Calculations on orthorhombic silicon disulfide with HSE06+D3 (remark: doubtful: the k-points may have missed a band edge, or a crossing of bands) yield a theoretical band-gap energy of 4.06 eV.

With r2SCAN, we obtain for Mg$_3$VO$_4$ (P2/c) (-3.6% biaxial strain parallel to (100), zero out-of-plane strain) a lowest zone-centre optic mode frequency (negative when imaginary) of 208.3 cm-1.

With BLYP+D3, we obtain for Mg$_2$Hg$_3$S$_4$Te (R3m) (remark: without LO-TO splitting) an ω$_{max}$(Γ) of 381 cm-1.

With r2SCAN, we obtain for KSrCO$_3$F (P-6m2) (under biaxial strain of -3% in the (0001) plane) a lattice strain Δd/d$_0$ of the (0001) planes of 1.117 %.